1. Rh(111)/w-Al0.67Sc0.33N(0001)/Rh(111) capacitor in short circuit, 8 cation planes thick, ordered alloy with zigzag chains of the rarer cation, fcc Rh strained to fit the film, abrupt single-domain model, at the interface that the polarization points away from: r2SCAN+rVV10 (remark: not checked against measurements) surface density of contacts between the film's N and the electrode's Rh 14.5 per nm², closest N(film)···Rh(electrode) contact 2.06 Å, mean interfacial bond length between film N and electrode Rh 2.21 Å, surface density of contacts between the film's Al and the electrode's Rh 14.5 per nm², closest Al(film)···Rh(electrode) contact 2.64 Å, mean interfacial bond length between film Al and electrode Rh 2.89 Å